First-principles data

Crystal & Space group & Method & Remark & top zone-centre optical mode [1/cm] \\
\hline
Ag$_{2}$In$_{3}$ & P-3m1, #164 & MACE-MPA-0 (machine-learned potential) & without LO-TO splitting & 129 \\